Computed values

gaseous Mn2(CO)10, name: dimanganese decacarbonyl / ωB97X-D3(BJ) / r(Mn-Mn) 2.831 Å / smallest Mn–C separation 1.806 Å